Computed values

- Zn2CdMg2Se5 (I-4m2): PET-OMat-S (machine-learned potential) elastic constant C44 25.53 GPa, Poisson's ratio (Hill average) 0.324, longitudinal speed of sound in a polycrystal 4.109 km/s, transverse speed of sound in a polycrystal 2.095 km/s, elastic Debye temperature 235.5 K
- Ta5C3P2 (R-3m): PET-OMAD-S (machine-learned potential) elastic constant C44 197.1 GPa, Poisson's ratio (Hill average) 0.284, longitudinal speed of sound in a polycrystal 5.618 km/s, transverse speed of sound in a polycrystal 3.086 km/s, elastic Debye temperature 438.4 K
- MgPb3Se4 (I4/mmm): GFN1-xTB (tight binding) elastic constant C44 16.67 GPa, Poisson's ratio (Hill average) 0.316, longitudinal speed of sound in a polycrystal 4.004 km/s, transverse speed of sound in a polycrystal 2.079 km/s, elastic Debye temperature 236.9 K
- BeHg3Te4 (R3m): r2SCAN meta-GGA elastic constant C44 14.75 GPa, Poisson's ratio (Hill average) 0.340, longitudinal speed of sound in a polycrystal 2.968 km/s, transverse speed of sound in a polycrystal 1.461 km/s, elastic Debye temperature 153.4 K